DFT results

With GGA-PBEsol, we obtain for tin at the aluminum position (Sn(Al)) in La₄AgZn₂Al intermetallic (No. 166) (1 in 4) an average DOS within approximately ±0.4 eV of the Fermi level of 0.943 states/eV per atom. Calculations on neutral antisite magnesium on the copper sublattice (Mg(Cu)) in Mg₃PdCu intermetallic (No. 63) (30-atom cell) with HISS yield an average DOS within approximately ±0.4 eV of the Fermi level of 0.263 states/eV per atom. Calculations on the titanium vanadium indium carbide TiV₃In₂C₂ (No. 156) with r²SCAN yield an average DOS within approximately ±0.4 eV of the Fermi level of 0.590 states/eV per atom. Calculations on NbTaHf₄Se₆Te₆ (No. 1) with BEEF-vdW yield an average DOS within approximately ±0.4 eV of the Fermi level of 0.427 states/eV per atom. With SG4, we obtain for iron at the tungsten position (Fe(W)) in tungsten arsenide WAs₂ (No. 12) (1 in 12) an average DOS within approximately ±0.4 eV of the Fermi level of 0.407 states/eV per atom. Calculations on the cadmium tin telluride CdSn₄Te₅ (No. 87) with GGA-PBEsol (remark: doubtful) yield an average DOS within approximately ±0.4 eV of the Fermi level of 0.194 states/eV per atom. Calculations on RhPt₃ intermetallic (No. 139) with r2SCAN+rVV10 yield an average DOS within approximately ±0.4 eV of the Fermi level of 1.534 states/eV per atom. With WC, we obtain for a neutral nitrogen monovacancy (V(N)) (site 3 of 4) in Mo₄TaCN₄ (No. 156) (40-atom cell) an average DOS within approximately ±0.4 eV of the Fermi level of 0.375 states/eV per atom. With r2SCAN+SOC, we obtain for a neutral magnesium monovacancy (V(Mg)) (site 1 of 2) in Mg₃La₄ intermetallic (No. 65) (28-atom cell) an average DOS within approximately ±0.4 eV of the Fermi level of 1.270 states/eV per atom. With r2SCAN+SOC, we obtain for neutral antisite platinum on the copper sublattice (Pt(Cu)) in YPt₂Cu₂ intermetallic (No. 139) (25-atom cell) an average DOS within approximately ±0.4 eV of the Fermi level of 0.340 states/eV per atom. Calculations on Sc3BiSbTe (C2) with SOGGA yield an average DOS within approximately ±0.4 eV of the Fermi level of 0.472 states/eV per atom. Calculations on neutral antisite silver on the gold sublattice (Ag(Au)) (site 3 of 3) in lanthanum gold silver germanide La₂Au₄AgGe₃ (No. 115) (30-atom cell) with HSE yield an average DOS within approximately ±0.4 eV of the Fermi level of 0.345 states/eV per atom.